We ran PBEsol on r2SCAN geometries on Ru-site B in amorphous Ru$_{50}$Ta$_{50}$ (mean across local environments, one per site) (remark: the same calculation in r2SCAN missed its lab check; a learned potential made the glass; some hops differ from the host atom's; only 2 sites gave a value; sites were chosen for an easy hop of the host's atom) and found that its ΔQ relative to Ru self-diffusion (ΔE$_{m}$ − E$_{b}$, vacancy mechanism, E$_{b}$ > 0 for attraction) is 0.39 eV.
We ran r²SCAN on Ta on Ru's site in amorphous Ru50Ta50 (mean over sites) (remark: this method missed its lab check; a learned potential made the glass; only 2 sites gave a value; sites were chosen for an easy hop of the host's atom) and found that its ΔQ relative to Ru self-diffusion (ΔE$_{m}$ − E$_{b}$, vacancy mechanism, E$_{b}$ > 0 for attraction) is -0.21 eV.
We ran RPBE on r2SCAN geometries on Ru-site Cu in amorphous Ru$_{50}$Zr$_{50}$ (mean across local environments, one per site) (remark: the same calculation in r2SCAN missed its lab check; a learned potential made the glass; sites were chosen for an easy hop of the host's atom) and found that its ΔQ relative to Ru self-diffusion (ΔE$_{m}$ − E$_{b}$, vacancy mechanism, E$_{b}$ > 0 for attraction) is 0.04 eV.